First-principles data

HISS gives the (010) surface of Ag2CdGeSe3Te (Cm) (12.6 Å film) a calculated minimum direct energy gap of 1.979 eV. HSE gives the (001) face of wolframite-type InO4V (7.4 Å thick film) a calculated minimum direct energy gap of 3.287 eV. HSEsol predicts that the (100) face of BeCd2SeTe2 (Imm2) (8.4 Å thick film) has a calculated minimum direct energy gap of 2.188 eV. HSE12 gives the (11-20) face of CdPb2Se4Sn (R3m) (4.2 Å thick film) a calculated minimum direct energy gap of 2.477 eV.